wolframite-type TaScO₄ by DFT-LDA → formation energy -3.66 eV per atom